Calculated properties

O on N's site next to Ti on Al's site in wurtzite AlN (P63mc) (charge -1, C1 symmetry) was studied in r2SCAN meta-GGA, where its ⟨d(O–Al)⟩ over 2 Al neighbors of the defect O equals 1.824 Å and its total spin moment m$_{spin}$ equals 3 μB.